Calculated properties

r²SCAN + SOC gives Ti2VNi9 (P4/mmm) an anisotropy constant K of -0.015 MJ/m³ and a MAE of -0.013 meV per magnetic atom.
r²SCAN + SOC predicts that holes in SiTe2 (P21/c) (remark: The undoped crystal's own electrons and holes change the coefficient by 10 μV/K or more up to 10¹⁸ per cm³ at 900 K, and the second set's often at heavier doping and lower temperature too. Those values hang on the gap, and on giving electrons and holes the same relaxation time. r2SCAN usually makes a gap too narrow. HSE06 gives these bands a gap of 1.17 eV) has a maximum power factor per unit relaxation time (PF/τ) at 300 K of 9.7 ×10¹⁰ W/(m K² s).
DFT-r2SCAN gives the 189Os Mössbauer spectrum of europium osmium rhodium silicide EuOsRhSi2 (I-4m2, No. 119) an osmium isomer shift δ_IS (rel. to Ir-189 source) of 0.08 mm/s, an eQV_zz(Os) of 6.75 mm/s, a V_zz(Os) of 9.47 ×10²¹ V/m² and a quadrupole asymmetry parameter for osmium of 0.00.
DFT-r2SCAN gives the 197Au Mössbauer spectrum of Ag-Au-Zn compound AgAu2Zn6 (C2/m, No. 12) an Au quadrupole splitting of 2.00 mm/s, a V_zz(Au) of 18.4 ×10²¹ V/m² and a quadrupole asymmetry parameter for gold of 0.37.
r²SCAN + SOC gives monoclinic FeAsO4 (P21/c, No. 14) an anisotropy constant K of 0.033 MJ/m³ and a MAE of 0.015 meV per magnetic atom.
r²SCAN + SOC gives VW2Se4S2 (P3m1, No. 156) an anisotropy constant K of -0.10 MJ/m³ and a MAE of -0.11 meV per magnetic atom.
r²SCAN with HSE06 band edges gives a N interstitial (N_i) in MgGeN2 (I-42d, No. 122) (remark: further charges may be stable) a (2+/3+) CTL above the VBM of 0.06 eV and a (2+/3+) CTL below the CBM of 3.90 eV.
DFT-r2SCAN gives the V-Co-Pt compound V3Co2Pt2 (Cmmm, No. 65) a plasma frequency of 3.53 eV, a Fermi-surface rms average of v_F of 2.90 ×10⁵ m/s, an interconnect figure of merit ρλ of 12.6 ×10⁻¹⁶ Ω m², a lowest Drude plasma frequency of 2.22 eV, a largest principal plasma frequency of 4.83 eV and a ρλ product along the best axis of 7.08 ×10⁻¹⁶ Ω m².
DFT-r2SCAN predicts that the 197Au Mössbauer spectrum of Mn-Ni-Au compound MnNiAu (Cmcm, No. 63) has an Au quadrupole splitting of 0.71 mm/s, a V_zz(Au) of 5.96 ×10²¹ V/m² and a quadrupole asymmetry parameter for gold of 0.86.
DFT-r2SCAN predicts that the Y-Ru-Pt compound Y5Ru4Pt (P4/mmm, No. 123) has a V_zz(Pt) of -13.3 ×10²¹ V/m² and a quadrupole asymmetry parameter for platinum of 0.00.
HSE06 + SOC predicts that holes in copper tin oxide Cu2SnO3 (Imm2, No. 44) has a S (900 K, doping 1e+18 cm⁻³) of -26 μV/K, a S (900 K, doping 1e+19 cm⁻³) of -25 μV/K, a S (900 K, doping 1e+20 cm⁻³) of -10 μV/K and a S (900 K, doping 1e+21 cm⁻³) of 75 μV/K.
DFT-HSE06 gives holes in low-temperature Ru2Ge3 a S (300 K, doping 1e+20 cm⁻³) of 39 μV/K.
DFT-r2SCAN predicts that the Ca-Au compound CaAu (Cmcm, No. 63) has a modulus of the gold nuclear quadrupole coupling e²Qq/h of 187 MHz and a position of the highest-frequency peak in the gold NQR spectrum of 97.9 MHz.
DFT-r2SCAN gives amorphous Al0.7Sm0.3O1.5 on GaN (remark: a learned potential made the glass) a gate dielectric density of 4.582 g/cm3 and an ε_∞ of the gate dielectric of 3.102.
DFT-r2SCAN predicts that the cerium iridium aluminum silicide CeIrAl4Si2 (P4/mmm, No. 123) has a V_zz(Si) of -0.20 ×10²¹ V/m² and a quadrupole asymmetry parameter for silicon of 0.66.
r²SCAN + SOC predicts that the Sc-Co-Ni compound ScCoNi (Imma, No. 74) has an anisotropy constant K of 0.20 MJ/m³, a MAE of 0.050 meV per magnetic atom, an anisotropy field of 1.6 T and a magnetic hardness parameter κ of 1.58.
r²SCAN+U predicts that the calcium tungsten oxide Ca2W3O8 (Cm, No. 8) has a root mean square displacement (RMSD) of Ca along the crystallographic a axis at 298 K of 0.071 Å, a square root of the b-axis mean-square displacement of Ca at 298 K of 0.077 Å, a root-mean-square displacement of calcium along the c axis at 298 K of 0.078 Å, a root mean square displacement (RMSD) of W along the crystallographic a axis at 298 K of 0.057 Å, a square root of the b-axis mean-square displacement of W at 298 K of 0.054 Å and a root-mean-square displacement of tungsten along the c axis at 298 K of 0.051 Å.
DFT-r2SCAN gives the 197Au Mössbauer spectrum of lanthanum gold gallium germanide La3AuGa3Ge2 (P-62m, No. 189) an Au quadrupole splitting of -0.71 mm/s, a V_zz(Au) of -6.68 ×10²¹ V/m² and a quadrupole asymmetry parameter for gold of 0.00.
r²SCAN with HSE06 band edges predicts that a Nb-on-Hf substitution (Nb_Hf) in Sr6CaHf(BO3)6 (R-3, No. 148) (remark: further charges may be stable) has a ΔE_b (classical, nonradiative hole capture, q = 0) of 1.23 eV.
DFT-r2SCAN gives the Hf-Ir-Zn compound HfIrZn11 (C2/m, No. 12) a modulus of the iridium nuclear quadrupole coupling e²Qq/h of 83.3 MHz and a position of the highest-frequency peak in the iridium NQR spectrum of 47.9 MHz.
r²SCAN with HSE06 band edges predicts that a N antisite on the B site (N_B) in Ba4B2ON4 (Cmce, No. 64) (remark: further charges may be stable) has a (0/2+) CTL above the VBM of 1.79 eV and a (0/2+) CTL below the CBM of 2.21 eV.
DFT-r2SCAN predicts that the 197Au Mössbauer spectrum of vanadium gold carbide V4AuC3 (P63/mmc, No. 194) has an Au quadrupole splitting of -1.73 mm/s, a V_zz(Au) of -16.3 ×10²¹ V/m² and a quadrupole asymmetry parameter for gold of 0.00.
r²SCAN + SOC predicts that the Sc-Hf-Fe-Cu compound ScHfFeCu (P4mm, No. 99) has an anisotropy constant K of 0.51 MJ/m³ and a MAE of 0.21 meV per magnetic atom.
DFT-HSE06 predicts that holes in antiperovskite Sm3AlC has a S (300 K, doping 1e+18 cm⁻³) of 4 μV/K, a S (300 K, doping 1e+19 cm⁻³) of 7 μV/K, a S (300 K, doping 1e+20 cm⁻³) of 35 μV/K and a S (300 K, doping 1e+21 cm⁻³) of 71 μV/K.